* Sr2ZnGa4Al3 (P-4m2), neutral Al vacancy (5-fold site), 30-atom cell: r²SCAN+rVV10 DOS within ~0.4 eV of E$_{F}$ 0.304 states/eV per atom
* hexagonal CuNiSr$_{2}$P$_{2}$ (P$\bar{6}$m2, no. 187): GGA-PBEsol softest optical mode frequency at q = 0 (negative if unstable) 95.38 1/cm
* O'3-sodium nickelate (100) surface, d$_{slab}$ = 10.0 Å: r²SCAN surface energy γ 1.27 J/m2
* Ni2Mo3O8 (P63mc), neutral Mo vacancy, 26-atom cell, from the pure elements: LDA (remark: doubtful: it includes the strain energy of another functional's geometry) defect formation energy 5.43 eV
* tetragonal Al$_{6}$CuRu$_{7}$ (P4/mmm, no. 123), Cd substitutional on Al (site 1 of 3), 8.33% Cd doping: r²SCAN cell parameter a 2.986 Å, cell length c 21.05 Å, average distance from the impurity site to the 8 nearest atoms 2.685 Å, relative variation of the volume per atom 1.678 %
* LiFeO3 (P1), neutral O vacancy (site 6 of 6), 30-atom cell, from the pure elements: GGA-PBEsol (remark: not the ground state) defect formation energy 1.49 eV
* monoclinic Zr$_{3}$HfS$_{6}$ (010) surface (C2/m, no. 12), d$_{slab}$ = 21.3 Å: SG4 DOS within ~0.2 eV of E$_{F}$ 0.360 states/eV per atom
* tetragonal Ga$_{3}$CuGd (100) surface (I4mm, no. 107), d$_{slab}$ = 8.2 Å: mBEEF (remark: doubtful: it includes the strain energy of another functional's geometry) surface energy γ 1.18 J/m2
* CaYAgS3 (P21/m), (100) surface, 14.6 Å film: HSE06 surface energy γ 0.84 J/m2
* Zr6InC (R-3), N substituting for C, 1 in 4: vdW-DF2 DOS within ~0.4 eV of E$_{F}$ 1.015 states/eV per atom
* tetragonal ZnAgY$_{4}$ (P4/mmm, no. 123), neutral Y vacancy (next to 4 Zn), 24-atom simulation cell, with respect to the elemental phases: r²SCAN+SOC (remark: doubtful: it includes the strain energy of another functional's geometry) defect formation energy 1.98 eV
* SnGe5Si2 (I-4): GGA-PBEsol bulk elastic modulus 70 GPa
* orthorhombic VYO$_{3}$ (100) surface, d$_{slab}$ = 11.2 Å: r²SCAN electron affinity (EA) 3.28 eV
* rhombohedral Co$_{4}$Hg$_{3}$CuS$_{8}$ (R$\bar{3}$m, no. 166): PET-OMat-S (machine-learned potential) elastic modulus C$_{44}$ 10.10 GPa, highest Γ-point phonon frequency of the simulation cell 371.1 1/cm, Hill-averaged Poisson ratio 0.357, longitudinal wave speed c$_{L}$ in a polycrystal 4.011 km s⁻¹, transverse elastic wave velocity in the polycrystal 1.889 km s⁻¹, Debye temperature derived from elastic moduli 241.3 K
* Be2HgZnS4 (Cm), neutral Be-on-Zn antisite, 32-atom cell: HSE06 calculated largest E$_{g}$ near the Fermi energy 2.845 eV, calculated HOMO-LUMO energy gap ΔE$_{HL}$ 2.845 eV
* monoclinic Pd$_{8}$Fe$_{2}$Cr (C2/m, no. 12): PET-OMat-S (machine-learned potential) (remark: not the ground state) E$_{f}$ -0.08 eV per atom
* tetragonal NiCaAsN (100) surface (P4/nmm, no. 129), d$_{slab}$ = 5.5 Å: LDA (remark: doubtful: it includes the strain energy of another functional's geometry) surface energy γ 1.40 J/m2
* monoclinic barium disulfide (010) surface (C2/c, no. 15), d$_{slab}$ = 9.4 Å: GGA-PBEsol E$_{vac}$ − E$_{VBM}$ 4.41 eV
* rhombohedral potassium hexafluoroplatinate(V) (R$\bar{3}$, no. 148), (11$\bar{2}$0)-oriented surface, d$_{slab}$ = 3.7 Å: r²SCAN work function 8.54 eV
* tetragonal PdRhTi$_{4}$ (P4/mmm, no. 123): HSE06 calculated band gap 0.00 eV
* rhombohedral InCsBr$_{3}$ (R$\bar{3}$, no. 148), neutral Br vacancy, 30-atom simulation cell, with respect to the elemental phases: r²SCAN+D4+SOC (remark: doubtful: it includes the strain energy of another functional's geometry) defect formation energy 2.55 eV
* orthorhombic Ti$_{2}$ZrHfGe$_{2}$ (Fmm2, no. 42): SG4 (remark: doubtful: it includes the strain energy of another functional's geometry) enthalpy of mixing ΔH$_{mix}$ from the I4/mmm end members HfTiGe and ZrTiGe 0.647 meV/atom
* tetragonal spinel V$_{2}$MnO$_{4}$ (I4$_{1}$/amd, no. 141), Co substitutional on vanadium, 1 out of 8: r²SCAN+rVV10 (remark: not the ground state) spin polarisation in the vicinity of the Fermi level 92.32 %, total magnetic moment per cell 36 μ_B, highest spin magnetic moment among all atomic sites 4.130 μ_B
* trigonal CoIrLaO$_{6}$ (P312, no. 149), neutral O vacancy, calculated in a cell of 27 atoms: r²SCAN largest atomic shift in the host crystal 0.215 Å
* trigonal InAg$_{3}$Mg$_{2}$ (11$\bar{2}$0) surface (P$\bar{3}$m1, no. 164), d$_{slab}$ = 9.4 Å: r²SCAN average nearest-neighbor distance 2.822 Å, film thickness (nucleus to nucleus) 7.614 Å, shortest interatomic contact 2.774 Å
* Pb$_{2}$CaBr$_{6}$, S substitutional on Br (next to 3 Pb) in a sheet, 1 out of 18: HISS electron affinity (EA) 6.16 eV
* Mn3Fe4 (R3m), Ru substituting for Fe (site 1 of 4), 6.25% Ru: r²SCAN (remark: not the ground state) spin polarisation in the vicinity of the Fermi level -57.44 %, total magnetic moment per cell 89.1 μ_B, highest spin magnetic moment among all atomic sites 3.761 μ_B
* CoNiCu3 (R3m), (11-20) surface, 3.7 Å film: AM05 work function 4.29 eV
* monoclinic MnMg$_{13}$ (110) surface (C2/m, no. 12), d$_{slab}$ = 14.2 Å: GGA-PBEsol (remark: not the ground state) DOS within ~0.2 eV of E$_{F}$ 0.553 states/eV per atom, highest spin magnetic moment among all atomic sites 3.205 μ_B
* tetragonal Al$_{3}$Zn$_{4}$AgBa$_{2}$ (P$\bar{4}$m2, no. 115), Cd substitutional on Ag, 1 out of 4: HSE06 ΔE$_{sub}$ -0.01 eV
* hexagonal Hf$_{3}$SrN$_{4}$ (P6$_{3}$/mmc, no. 194), neutral N vacancy (3-fold site), 48-atom simulation cell, with respect to the elemental phases: r²SCAN defect formation energy 4.28 eV
* rhombohedral ZnCo$_{2}$Y (R3m, no. 160): GGA-PBEsol calculated band gap 0.00 eV